First-principles data

1. Cs2LiVS4 (Fddd), electrons: HSE06 + spin-orbit coupling Seebeck coefficient at 900 K (doping 1e+18 per cm³) -727 μV/K, Seebeck coefficient at 900 K (doping 1e+19 per cm³) -529 μV/K, Seebeck coefficient at 900 K (doping 1e+20 per cm³) -334 μV/K, Seebeck coefficient at 900 K (doping 1e+21 per cm³) -159 μV/K
2. Na2Ti2Sb2O (I4/mmm): DFT-r2SCAN states at the Fermi level 0.049 per eV per atom
3. Hf2NiPt9 (P4/mmm): DFT-r2SCAN field gradient Vzz (Hf) -1.79 ×10²¹ V/m², quadrupole coupling size (Hf) 146 MHz, highest NQR line (Hf) 31.2 MHz, field gradient Vzz (Ni) -1.50 ×10²¹ V/m², field gradient's asymmetry (Ni) 0.72
4. Cd2HgTe3 (Cc, #9): r²SCAN+rVV10 rms displacement at 298 K (Hg, a) 0.193 Å, rms displacement at 298 K (Hg, b) 0.195 Å, rms displacement at 298 K (Hg, c) 0.194 Å, rms displacement at 298 K (Cd, a) 0.164 Å, rms displacement at 298 K (Cd, b) 0.162 Å, rms displacement at 298 K (Cd, c) 0.164 Å